Simulation summary

Formula & Space group & System & Theory & Remark & Calculated electronic band gap [eV] & observed \\
\hline
Co4CuAl5 & P4/mmm & - & HSE06 & - & 0.00 & - \\
CsPdC2N2Br & #139 & at 8 GPa & r2SCAN0 & - & 2.69 & - \\
ZrInAl2 & #123 & - & r2SCAN+rVV10 & - & 0.00 & - \\
Ta3ReS6Se2 & #44 & +3% biaxial (010) strain at constant perpendicular cell length & HSE06+D3(BJ) & - & 0.00 & - \\
Ca2In6Cd & #164 & - & HSE06 & - & 0.00 & - \\
CdBi2S4 & R-3m & +1.5% uniaxial strain along [1-100], other dimensions held & HSE06+D3 & - & 1.65 & - \\
IrSbTe & P21/c & - & mBEEF & - & 0.00 & - \\
La2Ru2PbSi & #99 & - & HSE06 & - & 0.00 & - \\
Au4CuGa & #65 & - & HSE12 & doubtful: it relaxed to a cell whose proportions differ from the given one's by over 8% & 0.00 & - \\
Ta2GaSe2 & R-3m & +0.75% biaxial strain in the (0001) plane & LDA & - & 0.00 & - \\
IrCoPbO6 & #163 & - & r²SCAN & - & 0.00 & - \\
Mg2SnSe4 & #227 & ε_biax = +0.8% in the (001) plane & MN15 & - & 2.01 & - \\
Mg2MoInO6 & #146 & ε_biax = -1% in the (0001) plane & r²SCAN & - & 0.00 & - \\
CrRh3 & #221 & [111] axis strained uniaxially by +1.2% & r²SCAN & - & 0.00 & - \\
α-GeSe & Pnma & +0.75% uniaxial strain along [010] & QSGW & - & 1.46 & unstrained GeSe (orthorhombic, Pnma): band gap = 1.1 eV (indirect) \\
FrRb2TaTe4 & I-42m & I-42m order & optPBE-vdW & - & 1.40 & - \\